First-principles data

the gas-phase protolysis SiH(N(CH3)2)3 + N2H4 → Si(N(CH3)2)3(NHNH2) + H2 was studied in PW6B95-D3(BJ)//ωB97X-D3(BJ) (remark: the same calculation in ωB97M-V missed its lab check on activation energies), where its activation enthalpy at 298 K (from separated reactants, singlet path) equals 141.2 kJ/mol.

Within ωB97M-V//ωB97X-D3(BJ), the homogeneous gas reaction in which MoHCl₃ and SiH₄ swap ligands to yield MoH₂Cl₂ and SiH₃Cl (remark: not checked against measurements) is found to have an activation enthalpy at 298 K (from separated reactants, triplet path) of 88.9 kJ/mol.

gas-phase CH₄ activation by Ir(CH₂CHCH₂)(CO)₂ through oxidative addition to yield IrH(CH₂CHCH₂)(CH₃)(CO)₂ was studied in r2SCAN-D4//ωB97X-D3(BJ) (remark: the same calculation in ωB97M-V missed its lab check on activation energies), where its activation enthalpy at 298 K (from separated reactants, singlet path) equals 125.9 kJ/mol.

the gas-phase oxidative addition W(CO)5 + HF → WHF(CO)5 was studied in PW6B95-D3(BJ)//ωB97X-D3(BJ) (remark: the same calculation in ωB97M-V missed its lab check on activation energies), where its activation enthalpy at 298 K (from separated reactants, singlet path) equals 61.6 kJ/mol.

Within ωB97M-V//ωB97X-D3(BJ), the gas-phase silylation Ni(CH2CHCH2)Cp + SiHCl3 → Ni(SiCl3)Cp + CH3CHCH2 (remark: not checked against measurements) is found to have an activation enthalpy at 298 K (from separated reactants, triplet path) of 90.0 kJ/mol.

Within r2SCAN-D4//ωB97X-D3(BJ), the gas-phase reaction HfI₄ + CH₃SH → Hf(CH₃S)I₃ + HI (remark: the same calculation in ωB97M-V missed its lab check on activation energies) is found to have an activation enthalpy at 298 K (from separated reactants, singlet path) of 57.8 kJ/mol.

the oxidative addition [Rh(Me-amd)(CO)₂] + PH₃ → [RhH(Me-amd)(PH₂)(CO)₂] in the gas phase (Me-amd: N,N'-dimethylacetamidinate) was studied in r2SCAN-D4//ωB97X-D3(BJ) (remark: the same calculation in ωB97M-V missed its lab check on activation energies), where its activation enthalpy at 298 K (from separated reactants, singlet path) equals 47.3 kJ/mol.

Within PW6B95-D3(BJ)//ωB97X-D3(BJ), gas-phase Cl₂ activation by RhCl₃ through oxidative addition to yield RhCl₅ (remark: the same calculation in ωB97M-V missed its lab check on activation energies; a ground state's spin is unsure; spin-contaminated) is found to have an activation enthalpy at 298 K (from separated reactants, singlet path) of 35.6 kJ/mol.

Within r2SCAN-D4//ωB97X-D3(BJ), the gas-phase silylation InF3 + SiH2Cl2 → In(SiHCl2)F2 + HF (remark: not checked against measurements) is found to have an activation enthalpy at 298 K (from separated reactants, singlet path) of 69.4 kJ/mol.

the gas-phase insertion MoCp2Cl2 + SiCl2 → Mo(SiCl3)Cp2Cl was studied in PBE0-D3(BJ)//ωB97X-D3(BJ) (remark: the same calculation in ωB97M-V missed its lab check on activation energies; spin-contaminated), where its activation enthalpy at 298 K (from separated reactants, singlet path) equals -17.4 kJ/mol.

the gas-phase oxidative addition Rh(hfac)(CO)2 + N2H4 → Rh(hfac)(NH2)2(CO)2 (hfac: hexafluoroacetylacetonate) was studied in ωB97M-V//ωB97X-D3(BJ) (remark: this method missed its lab check on activation energies; spin-contaminated), where its activation enthalpy at 298 K (from separated reactants, singlet path) equals 197.4 kJ/mol.

Within PW6B95-D3(BJ)//ωB97X-D3(BJ), the gas-phase protonolysis Ti(CH₃CH(CH₃)O)4 + CH₃OH → Ti(CH₃CH(CH₃)O)3(CH₃O) + CH₃CH(CH₃)OH (remark: the same calculation in ωB97M-V missed its lab check on activation energies) is found to have an activation enthalpy at 298 K (from separated reactants, singlet path) of 9.3 kJ/mol.